DFT results

When K on Ga's site in wurtzite GaN (P63mc) (net spin 2 μB at charge 0 and 1 μB at charge -1) is calculated with r2SCAN + one-dimensional multiphonon theory with HSE06 coupling (remark: the spin is unsure; from an extrapolated curve; other routes probably dominate; such values missed their lab check badly, and real capture can be far faster), the direct MPE hole capture cross section at room temperature (initial charge -1) is 1.6e-15 cm².
When Ir self-diffusion along the coincidence interface of Ir(111) with two sheets of graphene (graphene strained by -0.5% and -0.5% to fit a 13:16 surface-cell match at 13.9° rotation) is calculated with rev-vdW-DF2 (remark: the same calculation in r2SCAN missed its lab check; an idealized interface), the E_vf of Ir is 1.26 eV and the SIA formation energy of Ir is 1.05 eV.